Formula	Space group	Theory	Remark	Result
MnGaNO	Pca21	r2SCAN meta-GGA	not the ground state; doubtful	refractive index at 589 nm 2.261
Hf3Sn	Pm-3m	r2SCAN meta-GGA	-	refractive index at 589 nm 2.300; extinction coefficient at 193 nm 2.581
scandium titanium ruthenium boride (ScTiRu₆B)	No. 119	DFT (PBEsol)	doubtful: two programs disagree under PBEsol	refractive index at 589 nm 3.683
NiPt3Si8	Pm-3m	DFT (PBEsol)	doubtful	refractive index at 589 nm 3.619; extinction coefficient at 589 nm 2.182